Calculated properties

We ran DFT-PBEsol on Ni3PdAg (C2/c) (remark: doubtful: it relaxed to a cell whose proportions differ from the given one's by over 8%) and found that its E_mix (ref. Pd4Ag and Ni4Ag, both Immm) is 37.88 meV per atom, its Poisson's ratio (Voigt–Reuss–Hill average) is 0.341, its longitudinal sound velocity vl (polycrystalline) is 5.167 km s⁻¹, its transverse elastic wave velocity in the polycrystal is 2.537 km s⁻¹ and its θD from elastic constants is 365.0 K.